Simulation summary

GaCuPd2 [P4/mmm], +1.6% equibiaxial strain in (001)
functional: r2SCAN
remark: doubtful
lowest optical phonon at the zone centre (negative if imaginary): 99.93 cm⁻¹

CdLi2SiSe2Te2 [Fmm2]
functional: PBEsol
lowest optical phonon at the zone centre (negative if imaginary): 39.16 cm⁻¹

SrB6 [Pm-3m], -2.25% uniaxial deformation along [110], cell otherwise fixed
functional: PBEsol
lowest optical phonon at the zone centre (negative if imaginary): 157.5 cm⁻¹

RbCs3OI2 [Immm]
functional: PBEsol
lowest optical phonon at the zone centre (negative if imaginary): 28.41 cm⁻¹